First-principles data

1. lanthanum yttrium rhodium arsenide LaYRh$_{2}$As$_{2}$ in Imm2, 1 + 1 superlattice: LAK computed band gap 0.00 eV
2. manganese nickel copper antimonide Mn$_{2}$NiCuSb$_{2}$ in P$\bar{4}$m2: PBEsol V/N 17.2 Å³/atom